Simulation summary

Pt_i× in hexagonal SrLaPt2P2 (P63/mmc) (48-atom cell, chemical potentials of the pure elements) was studied in r2SCAN+D3(BJ)-ATM, where its defect formation energy equals 1.0 eV.

Cr_i× in trigonal MoCrC (P3m1) (27-atom cell, chemical potentials of the pure elements) was studied in r2SCAN+rVV10 (remark: doubtful: it includes the strain energy of another functional's geometry), where its defect formation energy equals 4.9 eV.

Se_i× in rhombohedral Sb4SSeTe4 (R3m) (40-atom cell, chemical potentials of the pure elements) was studied in HSE06+D3(BJ) (remark: doubtful: it includes the strain energy of another functional's geometry), where its defect formation energy equals 1.8 eV.

A neutral Ar interstitial in AuAlS2 (R-3m) (64-atom cell, from the pure elements) was studied in PET-OMAD-S (machine-learned potential), where its defect formation energy equals 2.4 eV.

V_Zn× (6-fold site) in monoclinic LaTi2Zn9 (C2/m) (36-atom cell, chemical potentials of the pure elements) was studied in MACE-MPA-0 (machine-learned potential), where its defect formation energy equals 1.3 eV.

A neutral Se interstitial in CuAsSe2 (Pnma) (32-atom cell, from the pure elements) was studied in PET-MAD-S 1.6+D3(BJ) (machine-learned potential), where its defect formation energy equals 1.4 eV.

A neutral Si-on-Co antisite in YCoSi (P4/nmm) (24-atom cell, from the pure elements) was studied in DFT (PBEsol), where its defect formation energy equals 0.9 eV.

Hf_i× in trigonal Hf2Zr2TaSe10 (P-3m1) (45-atom cell, chemical potentials of the pure elements) was studied in r2SCAN+D3(BJ), where its defect formation energy equals -0.6 eV.